Calculated properties

- aluminum iridium selenide AlIrSe3 [R3m, No. 160]: r²SCAN+rVV10 total magnetic moment per atom 0.00 Bohr magnetons per atom
- intermetallic HoScHg [Pnma, No. 62]: DFT-PBEsol (remark: 4f moments left out) total magnetic moment per atom 0.00 Bohr magnetons per atom
- Li2PdH3 [Immm]: DFT (r2SCAN) total magnetic moment per atom 0.00 Bohr magnetons per atom
- thallium tantalum niobium oxide Tl2TaNbO6 [Imma, No. 74]: hybrid DFT (HSE06) total magnetic moment per atom 0.00 Bohr magnetons per atom
- beryllium nickel oxide BeNiO2 [Fdd2, No. 43]: r²SCAN+U total magnetic moment per atom 0.50 Bohr magnetons per atom
- yttrium indium oxide YIn5O2 [P-3m1, No. 164]: DFT (r2SCAN) total magnetic moment per atom 0.00 Bohr magnetons per atom
- rubidium copper scandium chloride Rb2CuScCl6 [Fm-3m, No. 225]: r²SCAN+U+rVV10 total magnetic moment per atom 0.00 Bohr magnetons per atom
- AlTaO4 [C2/m]: DFT (r2SCAN) total magnetic moment per atom 0.00 Bohr magnetons per atom
- calcium palladium hydride Ca2PdH4 [Pnma, No. 62]: DFT (r2SCAN) total magnetic moment per atom 0.00 Bohr magnetons per atom
- scandium monotelluride [P-6m2, No. 187]: r²SCAN+rVV10 total magnetic moment per atom 0.43 Bohr magnetons per atom
- C4 Mo1 Sc1 Ta1 Ti1 [P63mc, No. 186]: DFT (r2SCAN) total magnetic moment per atom 0.00 Bohr magnetons per atom
- potassium strontium oxide K13Sr6O6 [P4/mmm, No. 123]: DFT (r2SCAN) total magnetic moment per atom 0.00 Bohr magnetons per atom
- intermetallic CoCuAl3 [C2/m, No. 12]: DFT (r2SCAN) total magnetic moment per atom 0.00 Bohr magnetons per atom
- Ga4Bi3As [I-42m]: DFT (r2SCAN) total magnetic moment per atom 0.00 Bohr magnetons per atom
- Y2S3 [R-3c]: r²SCAN+rVV10 total magnetic moment per atom 0.00 Bohr magnetons per atom
- sodium azide [Pnnm, No. 58]: DFT (r2SCAN) total magnetic moment per atom 0.00 Bohr magnetons per atom